Computed values

* V6IrRh (Pm-3): mBEEF (remark: doubtful: it includes the strain energy of another functional's geometry) mixing energy relative to V3Ir and V3Rh in the Pm-3n structure 0.466 meV/atom